Computed values

uncovered (111) face of copper, surface Cu atom (bonded to 9 Cu, and to O of the adsorbate; 0.1 Å above the adsorbate-free surface's top heavy atom) beside reacted SOCl2 (split into OS (on Cu) and 2 × Cl (on Cu)), adsorbate coverage of 1.14 per nm²
functional: r2SCAN+rVV10
remark: other products may be lower
shortest bond length Cu-Cu: 2.47 Å
longest bond length Cu-Cu: 2.66 Å
bond length Cu-O (to the adsorbate): 1.94 Å